crystal	space group	system	theory	surface formation energy [J/m²]
tetragonal Re5B2P	I4/mcm	(2 1 3) surface plane	r2SCAN	2.34